Calculated properties

Within HSE06//r2SCAN+rVV10, the reaction H(surface) + HBr(g) → Br(surface) + H2(g) on Si(110), H-capped at every top Si atom, with Br in place of 0.8 H per nm² (lateral cell area of 1.25 nm²) (remark: r2SCAN+rVV10 missed its lab check on metals) is found to have an integral reaction energy at this coverage, averaged from zero coverage of -0.65 eV.
The reaction O(g) → O(surface) on O adsorbed on clean Cu(100), coverage 1.0 nm⁻² (lateral cell area of 1.01 nm²) was studied in rev-vdW-DF2//r2SCAN+rVV10 (remark: r2SCAN+rVV10 missed its lab check), where its integral reaction energy at this coverage, averaged from zero coverage equals -5.09 eV.
The reaction N(surface) + 3 HF(g) → 3 F(surface) + NH3(g) on β-Si$_{3}$N$_{4}$(10$\bar{1}$0) (bare starting surface) after loss of 0.8 N/nm² and uptake of 3 F per N lost (lateral cell area of 1.32 nm²) was studied in HSE06//r2SCAN+rVV10 (remark: not checked against measurements; a rebuilt layer, which a real surface needn't reach), where its integral reaction energy at this coverage, averaged from zero coverage equals -8.73 eV.
Within r2SCAN+rVV10, the reaction S(g) → S(surface) on S adsorbed on clean Al(111), coverage 4.8 nm⁻² (lateral cell area of 0.83 nm²) (remark: this method missed its lab check) is found to have an integral reaction energy at this coverage, averaged from zero coverage of -5.06 eV.
Within RPBE//r2SCAN+rVV10, the reaction O(surface) + 2 HF(g) → 2 F(surface) + H2O(g) on rearranged form of fluorinated rutile TiO2(110), with terminal F and bridging F, after replacing 3.5 O per nm² by 2 F each (lateral cell area of 1.15 nm²) (remark: not checked against measurements; a rebuilt layer, which a real surface needn't reach; sensitive to the slab's thickness) is found to have an integral reaction energy at this coverage, averaged from zero coverage of -0.67 eV and an average ΔE of reaction over the coverage range from 2.6 per nm² to the present coverage of -0.14 eV.
The reaction HCl(g) → HCl(surface, split or whole) on AlN(10-10), with one NH2 on each top Al and one H on each top N, after adsorbing 6.5 HCl per nm² (lateral cell area of 0.93 nm²) was studied in HSE06//r2SCAN+rVV10 (remark: not checked against measurements), where its integral reaction energy at this coverage, averaged from zero coverage equals -1.24 eV and its average ΔE of reaction over the coverage range from 4.3 per nm² to the present coverage equals -1.21 eV.
The reaction Cl(g) → Cl(surface) on Cl adsorbed on clean Ag(100), coverage 9.0 nm⁻² (lateral cell area of 1.33 nm²) was studied in rev-vdW-DF2//r2SCAN+rVV10 (remark: r2SCAN+rVV10 missed its lab check; a rebuilt layer, which a real surface needn't reach), where its integral reaction energy at this coverage, averaged from zero coverage equals -2.86 eV.
The reaction 1/2 I2(g) → I(surface) on I adsorbed on clean Ir(111), coverage 11.8 nm⁻² (lateral cell area of 0.76 nm²) was studied in rev-vdW-DF2//r2SCAN+rVV10 (remark: r2SCAN+rVV10 missed its lab check; a rebuilt layer, which a real surface needn't reach), where its integral reaction energy at this coverage, averaged from zero coverage equals -0.92 eV and its average ΔE of reaction over the coverage range from 7.9 per nm² to the present coverage equals -0.16 eV.
Within HSE06//r2SCAN+rVV10, the reaction HCl(g) → HCl(surface, split or whole) on HCl-treated amorphous HfO$_{2}$ with 1.7 HCl/nm² adsorbed on a surface that started with 6.7 OH/nm² (lateral cell area of 1.20 nm²) (remark: not checked against measurements; one patch of a glass that a learned potential made) is found to have an integral reaction energy at this coverage, averaged from zero coverage of -1.22 eV and an average ΔE of reaction over the coverage range from 0.8 per nm² to the present coverage of -1.20 eV.
Within rev-vdW-DF2//r2SCAN+rVV10, the reaction HBr(g) → HBr(surface, split or whole) on HBr/SiO$_{2}$(0001) (α-quartz, 4.9 molecules nm⁻² adsorbed on the clean siloxane-bridged surface) (lateral cell area of 1.44 nm²) (remark: not checked against measurements; a rebuilt layer, which a real surface needn't reach) is found to have an integral reaction energy at this coverage, averaged from zero coverage of -0.71 eV and an average ΔE of reaction over the coverage range from 3.5 per nm² to the present coverage of -0.68 eV.
Within RPBE//r2SCAN+rVV10, the reaction O(surface) + F2(g) → 2 F(surface) + 1/2 O2(g) on F-substituted m-ZrO$_{2}$($\bar{1}$11), initially bare, with 3.0 O per nm² removed and 2 F added for each (lateral cell area of 1.33 nm²) (remark: not checked against measurements) is found to have an integral reaction energy at this coverage, averaged from zero coverage of -4.69 eV.
The reaction N(g) → N(surface) on initially bare Mo(110), after adsorbing 7.2 N per nm² (0.84 nm² cell) was studied in r2SCAN+rVV10 (remark: this method missed its lab check), where its integral reaction energy at this coverage, averaged from zero coverage equals -6.71 eV.
Within rev-vdW-DF2//r2SCAN+rVV10, the reaction 1/2 O2(g) → O(surface) on initially clean TiN(100) after adsorption of 16.8 O atoms per nm² (lateral cell area of 0.71 nm²) (remark: not checked against measurements; a rebuilt layer, which a real surface needn't reach; the slab may be too thin) is found to have an integral reaction energy at this coverage, averaged from zero coverage of -3.10 eV and an average ΔE of reaction over the coverage range from 11.2 per nm² to the present coverage of -3.22 eV.
The reaction OH(surface) + HCl(g) → Cl(surface) + H2O(g) on restructured amorphous Al$_{2}$O$_{3}$ bearing OH groups, of which 1.8 per nm² have been replaced with chlorine (lateral cell area of 1.11 nm²) was studied in RPBE//r2SCAN+rVV10 (remark: not checked against measurements; a rebuilt layer, which a real surface needn't reach; one patch of a glass that a learned potential made), where its integral reaction energy at this coverage, averaged from zero coverage equals -0.04 eV and its average ΔE of reaction over the coverage range from 0.9 per nm² to the present coverage equals 0.23 eV.
The reaction Cl(surface) + HF(g) → F(surface) + HCl(g) on (100)-(2×1) Si$_{0.5}$Ge$_{0.5}$ with a single Cl on each dimer atom, after trading 4.9 Cl per nm² for F (lateral cell area of 1.23 nm²) was studied in HSE06//r2SCAN+rVV10 (remark: r2SCAN+rVV10 missed its lab check on metals; a rebuilt layer, which a real surface needn't reach; one random arrangement of the alloy), where its integral reaction energy at this coverage, averaged from zero coverage equals -0.08 eV and its average ΔE of reaction over the coverage range from 3.3 per nm² to the present coverage equals 0.16 eV.
Within r2SCAN+rVV10, the reaction OH(surface) + 1/2 F2(g) → F(surface) + 1/2 O2(g) + 1/2 H2(g) on hydroxylated wurtzite ZnO(0001) with 5.6 bridging OH per nm², after replacing 5.5 OH per nm² by F (lateral cell area of 1.08 nm²) (remark: not checked against measurements; the polar slab has an unscreened field) is found to have an integral reaction energy at this coverage, averaged from zero coverage of -0.70 eV.
Within RPBE//r2SCAN+rVV10, the reaction S(surface) + 1/2 Cl2(g) → Cl(surface) + 1/2 S2(g) on monolayer MoS2, after replacing 1.4 S per nm² by Cl (1.40 nm² cell) (remark: not checked against measurements) is found to have an integral reaction energy at this coverage, averaged from zero coverage of 1.69 eV.